Relaxed structures from a DFT study of interstitial O near the interface of monoclinic HfO2(001) on amorphous SiO2

They can include metastable forms and reference structures, such as a clean host or a free molecule. Learned potentials proposed many of the starting structures, and made any amorphous part.

A periodic cell (Hf100O357Si78, charge +2), relaxed in HSE06:
535
Lattice="11.5873 11.5557 0 -11.3424 11.5557 0 0 0 26.6217" pbc="T T T"
O 0.534 4.084 0.049
O -0.958 1.833 0.095
O 2.886 8.648 0.09
O -3.518 8.839 0.11
O 7.943 8.845 0.096
O -8.008 11.324 0.093
O 3.461 11.323 0.107
O -0.846 13.385 0.11
O 0.654 15.63 0.061
O 3.01 20.195 0.088
O 1.189 6.744 0.213
O 1.312 18.288 0.22
O -5.193 15.71 0.313
O 6.266 15.703 0.3
O -1.815 5.297 0.534
O 0.596 9.315 0.495
O 2.908 13.848 0.522
O -8.552 13.854 0.515
O -1.703 16.85 0.533
O 0.721 20.86 0.501
Hf 5.711 11.394 0.613
O -3.889 11.819 0.62
O 7.593 11.822 0.604
Hf -5.777 11.405 0.666
O -6.006 7.009 0.766
O 5.465 7.019 0.752
Hf 3.555 6.786 0.932
Hf 3.67 18.336 0.944
Hf -1.461 9.011 0.96
Hf -1.333 20.569 0.958
Hf 0.792 2.239 1.21
Hf -3.713 4.503 1.224
Hf 0.903 13.775 1.227
Hf -3.589 16.049 1.244
Hf 9.265 12.348 1.386
Hf -2.226 12.356 1.402
Hf -6.622 14.75 1.385
Hf 4.846 14.749 1.376
Hf -9.058 10.1 1.542
Hf 0.136 5.593 1.578
Hf 2.406 10.096 1.55
Hf 0.252 17.137 1.582
Hf -4.645 8.002 1.672
Hf 6.824 8.006 1.663
O 3.614 4.911 1.762
O -10.144 11.873 1.775
O 1.316 11.861 1.799
O -3.037 14.245 1.817
O 8.444 14.259 1.801
O 3.74 16.45 1.77
O -5.613 9.738 1.894
O 5.828 9.742 1.865
O -0.83 7.361 2.01
O -0.7 18.913 2.008
O -1.334 10.697 2.416
O 10.138 10.696 2.391
O -5.872 13.013 2.371
O 5.616 13.01 2.368
O 0.918 3.784 2.538
O -3.715 6.173 2.457
O -3.599 17.732 2.458
O -8.185 8.356 2.565
O 3.288 8.367 2.574
O 1.029 15.321 2.559
O -0.634 1.756 2.732
O -2.85 8.675 2.72
O 8.623 8.675 2.706
O -0.53 13.292 2.74
O 1.674 6.282 2.834
O -7.615 10.965 2.787
O 3.83 10.973 2.834
O -5.037 15.583 2.829
O 6.432 15.583 2.814
O 1.801 17.817 2.828
O -1.124 5.127 3.233
O 1.208 9.7 3.238
O -7.799 14.414 3.23
O 3.652 14.377 3.228
O -1.02 16.674 3.227
O -3.208 12.112 3.286
O 8.288 12.125 3.268
O 1.371 21.295 3.266
O -5.577 7.586 3.49
O 5.894 7.591 3.484
Hf 0.263 11.485 3.638
Hf -11.118 11.563 3.643
Hf 2.626 4.624 3.686
Hf -1.97 6.971 3.701
Hf -6.643 9.348 3.741
Hf 4.844 9.351 3.736
Hf -4.209 13.847 3.683
Hf 7.325 13.874 3.662
Hf 2.752 16.172 3.685
Hf -1.845 18.526 3.697
Hf -7.373 12.612 4.028
Hf 4.253 12.62 3.993
Hf -0.583 3.363 4.147
Hf 1.772 7.931 4.134
Hf -2.84 10.297 4.104
Hf 8.691 10.308 4.074
Hf -0.5 14.902 4.149
Hf 1.883 19.489 4.121
Hf -5.148 5.696 4.163
Hf -5.021 17.251 4.164
O 2.08 12.471 4.327
O 6.673 10.045 4.432
O -9.404 12.351 4.414
O -2.586 3.055 4.505
O 4.325 5.398 4.481
O -4.83 10.023 4.477
O -2.495 14.598 4.509
O 4.443 16.943 4.476
O -0.236 7.572 4.578
O -0.116 19.106 4.574
O 10.56 10.554 5.041
O -5.485 12.871 5.044
O 6.045 12.891 5.027
O 1.316 3.646 5.104
O -3.252 5.938 5.11
O -0.976 10.548 5.059
O 1.442 15.179 5.128
O -3.123 17.483 5.113
O -7.833 8.248 5.156
O 3.652 8.272 5.159
O -0.305 1.476 5.335
O 1.749 11.433 5.287
O -0.21 13.078 5.332
O 2.073 6.087 5.419
O -2.52 8.38 5.376
O -7.101 10.72 5.353
O 4.423 10.733 5.362
O -4.74 15.335 5.392
O 6.739 15.354 5.373
O 2.182 17.626 5.415
O -2.384 19.941 5.364
O -0.958 4.399 5.948
O -3.206 11.312 5.935
O 8.307 11.304 5.905
O -7.745 13.602 5.908
O 3.732 13.585 5.878
O 1.48 20.525 5.918
O -5.517 6.6 6.046
O 5.96 6.599 6.042
O 1.381 8.963 5.975
O -0.838 15.941 5.96
Hf 1.599 1.741 6.285
Hf -2.971 4.075 6.332
Hf -0.618 8.603 6.339
Hf 6.332 10.94 6.279
Hf -5.203 10.968 6.302
Hf 1.702 13.405 6.286
Hf -2.861 15.609 6.342
Hf -0.493 20.186 6.337
Hf 3.94 6.341 6.365
Hf 4.043 17.925 6.364
Hf 3.155 9.636 6.732
Hf -8.372 9.66 6.741
Hf -1.45 11.989 6.689
Hf 10.041 11.983 6.704
Hf -6.024 14.305 6.721
Hf 5.451 14.336 6.697
Hf 0.776 5.063 6.786
Hf -3.783 7.36 6.783
Hf 0.884 16.653 6.797
Hf -3.626 18.889 6.775
O -9.339 11.447 7.047
O 4.373 4.533 7.149
O -4.752 9.139 7.123
O 6.751 9.11 7.088
O -2.364 13.789 7.147
O 9.103 13.803 7.125
O 4.462 16.089 7.123
O -0.154 6.854 7.241
O -0.028 18.421 7.255
O 2.559 11.698 7.516
O -0.536 10.29 7.629
O 6.345 12.606 7.64
O -0.472 21.839 7.644
O 1.651 3.356 7.718
O 3.984 7.981 7.732
O -5.132 12.603 7.675
O 1.765 14.91 7.734
O -2.9 5.674 7.759
O -7.478 7.963 7.763
O -2.765 17.205 7.764
O -6.694 10.523 7.94
O 4.856 10.493 7.909
O 0.253 12.796 7.923
O 0.099 1.293 7.952
O 2.454 5.91 8.039
O -2.109 8.21 8.034
O -4.315 15.169 7.998
O 7.152 15.193 7.969
O 2.565 17.47 8.045
O -1.991 19.746 8.041
O 2.027 9.352 8.522
O -2.493 11.614 8.529
O 8.935 11.641 8.51
O -7.064 13.986 8.544
O 4.489 14.03 8.544
O 2.114 20.856 8.512
O -0.324 4.7 8.606
O -0.184 16.254 8.633
O -4.805 7.05 8.678
O 6.66 7.016 8.666
Hf -5.83 8.807 8.939
Hf 5.688 8.792 8.921
Hf 0.911 11.013 8.927
Hf -10.387 11.118 8.881
O 2.802 11.92 8.922
Hf -3.438 13.41 8.909
Hf 8.054 13.45 8.885
Hf 3.321 4.201 8.98
Hf 3.459 15.767 8.974
Hf -1.255 6.495 9.062
Hf -1.129 18.067 9.079
Hf 4.928 12.152 9.201
Hf -6.65 12.153 9.3
Hf 0.156 2.897 9.377
Hf -4.37 5.213 9.419
Hf 2.463 7.529 9.445
Hf -2.169 9.798 9.395
Hf 9.368 9.841 9.353
Hf 0.268 14.439 9.367
Hf -4.248 16.748 9.431
Hf 2.583 19.114 9.454
O 7.385 9.53 9.732
O -8.647 11.817 9.674
O -4.11 9.526 9.771
O 5.207 16.494 9.826
O -1.834 2.433 9.869
O 0.501 7.074 9.92
O -1.694 13.958 9.881
O -6.252 16.446 9.871
O 0.632 18.635 9.952
O -0.273 10.08 10.235
O 6.706 12.42 10.242
O -0.108 21.693 10.204
O 2.012 3.186 10.313
O -4.756 12.384 10.269
O 2.142 14.69 10.32
O -2.515 5.353 10.379
O -7.069 7.745 10.38
O 4.408 7.775 10.368
O -2.38 16.898 10.373
O -6.349 10.227 10.53
O 5.131 10.246 10.456
O 0.639 12.489 10.54
O -4.006 14.831 10.531
O 7.426 14.853 10.508
O 0.451 0.993 10.552
O 2.83 5.613 10.643
O 2.942 17.145 10.634
O -1.802 7.885 10.745
O -1.674 19.462 10.748
O 4.328 13.1 10.976
O 2.068 8.698 11.111
O 8.936 10.945 11.142
O -7.03 13.177 11.075
O 2.209 20.382 11.12
O -0.233 3.871 11.249
O -2.498 10.925 11.185
O -0.084 15.382 11.26
O -4.762 6.129 11.507
Hf -9.038 12.773 11.533
O -4.629 17.682 11.516
Hf -2.278 3.615 11.577
Hf 4.706 5.905 11.641
Hf -4.429 10.453 11.649
Hf 7.025 10.464 11.592
Hf 2.352 12.92 11.642
Hf -2.139 15.177 11.585
Hf 4.824 17.517 11.6
Hf 0.088 8.169 11.734
O 2.788 11.075 11.719
Hf 0.215 19.805 11.73
Hf 3.825 9.438 11.805
Hf 10.73 11.536 11.835
Hf -5.217 13.743 11.809
Hf 6.173 13.766 11.755
Hf -7.641 9.477 11.912
Hf -0.707 11.486 11.876
Hf 1.626 16.212 12.039
Hf 1.532 4.583 12.051
Hf -3.087 7.017 12.424
O -3.954 8.755 12.412
O 7.433 8.775 12.401
O -8.465 11.147 12.353
O 5.088 15.462 12.395
Hf -2.964 18.616 12.41
O -6.325 15.415 12.5
O 1.43 6.809 12.619
O 1.591 18.405 12.584
O -0.407 9.796 12.719
O -0.362 21.391 12.707
O 2.543 2.89 12.848
O -1.688 13.154 12.824
O 9.687 13.194 12.772
O -4.143 12.217 12.895
O 7.234 12.219 12.869
O 2.62 14.537 12.92
O -7.467 7.691 12.988
O 3.987 7.691 12.952
O 5.267 10.606 13.019
O -3.696 14.604 13.03
O 7.656 14.608 13.004
O -2.156 4.901 13.099
O -6.032 10.513 13.104
O -2.021 16.529 13.057
O -1.009 7.017 13.19
O -10.683 12.211 13.152
O 0.878 12.23 13.192
O -0.871 18.642 13.193
O 3.291 5.374 13.285
O 3.413 16.925 13.302
O 4.855 13.27 13.512
Si 4.099 14.838 13.546
Si 2.72 6.868 13.591
O -6.558 13.163 13.603
Si 8.299 13.25 13.619
Si -7.349 14.67 13.555
Si 2.843 18.429 13.611
O 0.432 4.712 13.659
Si -3.083 13.236 13.659
O 0.548 16.349 13.655
Si -0.803 17.151 13.95
Si -0.912 5.522 13.955
Si 5.089 11.732 14.18
O 1.648 9.88 14.259
Si -6.321 11.619 14.257
O 1.703 21.382 14.265
O -3.422 6.891 14.389
O -3.267 18.502 14.379
Si -10.66 11.289 14.474
Si 0.811 11.298 14.514
O -0.719 11.001 15.005
O 3.755 11.354 14.954
O 2.342 7.442 15.053
O 10.766 11.02 15.059
O -7.564 11.078 15.084
O -7.463 15.061 15.07
O 4.093 15.14 15.08
O 2.421 18.973 15.069
O 8.271 13.214 15.236
O -3.148 13.233 15.276
O -5.212 11.811 15.399
O 6.164 11.851 15.361
Si 1.696 8.85 15.533
O -2.434 9.028 15.545
O -0.99 16.917 15.538
Si 1.721 20.364 15.541
O -1.084 5.331 15.55
O 8.948 9.12 15.58
O -9.852 11.968 15.721
Si -3.232 7.623 15.799
O 1.506 11.945 15.841
Si -3.12 19.225 15.799
O 0.166 8.722 16.007
Si -1.091 9.765 16.012
O 0.176 20.204 15.957
Si -1 21.335 16.025
Si 6.981 12.941 16.229
Si -4.457 12.95 16.247
Si -8.586 11.139 16.317
Si 2.887 11.219 16.302
O 6.758 7.846 16.427
O -4.677 7.877 16.443
O -5.346 14.304 16.432
O 6.143 14.317 16.473
Si -6.743 15.139 16.503
Si 4.772 15.188 16.532
O 2.608 9.643 16.621
O -9.025 9.607 16.679
O 4.766 5.159 16.781
O 4.952 16.758 16.822
O -2.45 6.833 17.002
O -2.306 18.455 16.996
Si -1.218 5.797 17.093
Si -1.097 17.391 17.081
O -1.263 10.347 17.487
O 10.245 10.331 17.518
O 3.563 11.952 17.548
O -7.808 14.524 17.533
O 3.67 14.584 17.532
O 0.29 18.085 17.536
O 0.145 6.531 17.558
O -7.952 11.885 17.582
O -6.876 7.744 17.682
O 4.566 7.7 17.67
O 7.318 12.3 17.664
O -4.137 12.355 17.709
Si -5.363 8.338 17.813
Si 6.074 8.304 17.8
Si 4.194 6.141 17.941
O -5.118 9.921 17.886
O 6.309 9.889 17.881
Si 4.338 17.743 17.962
O 2.615 5.987 18.124
O 2.757 17.571 18.114
O -1.443 4.639 18.24
O -1.333 16.233 18.226
Si -8.271 13.253 18.397
Si 3.222 13.303 18.389
O 1.499 1.722 18.723
Si -4.419 11.105 18.733
Si 7.029 11.073 18.712
O 1.65 13.306 18.708
Si 1.194 6.36 18.769
Si 1.327 17.92 18.757
Si -1.392 10.609 19.063
Si 10.064 10.595 19.087
O -4.796 7.714 19.211
O 6.657 7.68 19.188
O 4.974 5.651 19.265
O 5.087 17.261 19.304
O -2.98 10.729 19.389
O 8.465 10.697 19.371
O -0.568 11.943 19.412
O 10.861 11.94 19.462
O 1.318 7.722 19.608
O 1.431 19.276 19.605
Si -0.746 4.37 19.713
O 0.654 5.182 19.732
O -7.366 13.282 19.714
O 4.124 13.317 19.705
Si -0.625 15.936 19.688
O 0.784 16.733 19.707
Si 0.525 13.037 19.847
Si 0.388 1.466 19.878
O -0.707 9.403 19.901
O -5.506 11.396 19.883
O 5.95 11.4 19.861
O -0.599 20.95 19.937
O -0.435 2.832 20.045
O -0.318 14.392 20
Si 6.145 6.42 20.058
Si -5.312 6.458 20.086
O -4.08 5.465 20.341
O -3.959 16.995 20.324
O 1.83 10.122 20.448
Si 0.73 8.923 20.484
O -9.642 10.113 20.458
Si 0.847 20.469 20.494
Si -6.52 12.338 20.703
Si 4.952 12.352 20.69
O -1.666 4.872 20.946
O -1.539 16.422 20.932
O -10.151 12.538 21.221
O 1.315 12.554 21.197
O -5.974 6.842 21.524
O 5.474 6.82 21.486
O 3.807 11.552 21.545
O -5.51 13.263 21.541
O 5.971 13.267 21.529
Si -3.133 5.013 21.568
Si -9.258 11.219 21.591
Si 2.205 11.235 21.578
O -7.656 11.529 21.562
Si -3.008 16.556 21.551
O 0.546 8.484 22.037
O -6.103 15.749 21.993
O 5.36 15.756 21.995
O 0.68 20.016 22.045
O -3.581 15.135 22.145
O 7.88 15.146 22.155
Si -5.083 14.553 22.381
Si 6.38 14.558 22.379
Si 5.041 5.697 22.565
Si 5.166 17.257 22.58
O -3.167 6.178 22.718
O -3.042 17.726 22.694
O -9.733 10.582 23.027
O 1.723 10.603 23.014
O 3.546 5.82 23.1
O 3.669 17.376 23.11
Si 0.755 9.328 23.398
Si 0.885 20.863 23.403
O -5.467 5.822 23.881
O -5.267 14.043 23.918
O 6.184 14.033 23.909
O -5.344 17.392 23.861
Si -4.075 6.592 24.007
O -0.674 9.803 23.963
Si -3.943 18.146 23.985
O -0.546 21.347 23.958
O 7.141 8.158 24.237
O -4.345 8.156 24.266
O -1.202 12.245 24.338
O 10.28 12.242 24.322
O -0.219 2.98 24.411
O 1.707 4.683 24.36
O -0.093 14.525 24.423
O 1.828 16.233 24.367
O -3.175 10.4 24.495
O 8.303 10.405 24.481
Si 3.22 5.17 24.552
O 1.349 8.401 24.585
O -7.799 12.983 24.588
O 3.655 12.972 24.595
Si 3.339 16.721 24.559
O 1.468 19.934 24.591
O -0.761 5.49 24.759
Si -1.65 10.755 24.802
Si 9.829 10.755 24.791
O -0.635 17.037 24.766
Si -6.527 13.988 24.901
Si 4.927 13.98 24.895
O -7.208 15.44 24.939
O 4.25 15.43 24.941
Si 0.334 4.354 25.059
Si 0.457 15.901 25.071
Si -0.356 1.607 25.197
Si -0.243 13.156 25.212
O -3.326 6.017 25.334
Si -4.183 9.406 25.291
Si 7.299 9.402 25.266
O -3.199 17.573 25.313
O 3.451 6.215 25.704
O -5.512 10.191 25.718
O 5.963 10.191 25.674
O -10.2 12.637 25.679
O 1.255 12.623 25.698
O 3.575 17.759 25.717
Si -1.779 6.202 25.78
Si -1.659 17.754 25.777
O -1.32 7.708 26.015
Si 2.892 12.646 25.989
Si -8.564 12.652 25.977
O -1.199 19.259 26.015
Si 1.391 8.219 26.181
Si 1.514 19.762 26.187
O -1.495 10.76 26.425
O 9.981 10.76 26.413
O -6.132 13.383 26.375
O 5.334 13.375 26.368
